Computed values

r2SCAN gives ZnAlAsS (space group Pca2₁) an incompressibility of 74 GPa. r2SCAN gives KMo3Se3 (space group P63/m) an incompressibility of 35 GPa. r2SCAN gives Mn₅B₃ (space group I4/mcm) an incompressibility of 194 GPa. r2SCAN gives Ti6PdSn (space group Pm-3) an incompressibility of 131 GPa.